Calculated properties

When the (11-20) surface of RuRh (R-3m) (4.0 Å film) is calculated with PET-OMAD-S (machine-learned potential), the E_surf is 2.9 J/m^2. When the (001) surface plane of magnesium carbide MgC2 (#139) (11.2 Å film) is calculated with DFT-PBE (remark: doubtful: it includes the strain energy of another functional's geometry), the E_surf is 1.0 J/m^2. We ran PET-OMat-S (machine-learned potential) on the (100) surface plane of scandium ruthenium carbide Sc3RuC4 (#71) (4.9 Å film) and found that its E_surf is 1.6 J/m^2. We ran DFT-PBE on the (110) surface of antifluorite Li2Se (Fm-3m) (4.3 Å film) and found that its E_surf is 0.4 J/m^2. We ran PET-OMAD-S (machine-learned potential) on the (010) surface plane of PdAuSn8 intermetallic (#21) (5.9 Å film) and found that its E_surf is 0.4 J/m^2. When the (001) surface plane of titanium niobium nitride TiNbN2 (#141) (6.4 Å film) is calculated with PET-MAD-S 1.6 (machine-learned potential), the E_surf is 1.1 J/m^2. We ran PET-OMAD-S (machine-learned potential) on the (10-10) surface plane of zirconium molybdenum nitride ZrMo2N3 (#182) (13.0 Å film) and found that its E_surf is 2.3 J/m^2. When the (11-20) surface of GaAlP2 (P3m1) (5.8 Å film) is calculated with PBE+D3(BJ) (remark: doubtful: it includes the strain energy of another functional's geometry), the E_surf is 1.0 J/m^2. We ran DFT-r2SCAN on the (100) surface of CaPd2As2 (I4/mmm) (8.6 Å film) and found that its E_surf is 0.9 J/m^2. We ran DFT-PBEsol on the Si2C3(001) surface (#12) (8.4 Å film) and found that its E_surf is 1.2 J/m^2. We ran EAM (force field) on the (010) surface plane of W2Mo intermetallic (#65) (14.3 Å film) and found that its E_surf is 2.7 J/m^2. We ran DFT-r2SCAN on the (100) surface plane of NbMo5 intermetallic (#10) (11.0 Å film) and found that its E_surf is 3.3 J/m^2. We ran DFT-PBE on the CuBiOTe(100) surface (#129) (8.1 Å film) and found that its E_surf is 0.3 J/m^2. When the (100) surface plane of magnesium zinc oxide MgZnO2 (#31) (9.8 Å film) is calculated with r2SCAN+D3(BJ) (remark: doubtful: it includes the strain energy of another functional's geometry), the E_surf is 1.5 J/m^2. When the (110) surface plane of titanium niobium silicide TiNbSi4 (#22) (8.3 Å film) is calculated with DFT-PBEsol, the E_surf is 2.7 J/m^2. We ran PET-MAD-S 1.6 (machine-learned potential) on the Si2CGe(11-20) surface (#160) (10.0 Å film) and found that its E_surf is 0.5 J/m^2.